Computed values

Calculations on LiCuTa2O6 (R32) (1 + 1 superlattice) with GGA-PBEsol yield a formation energy of -2.4 eV per atom.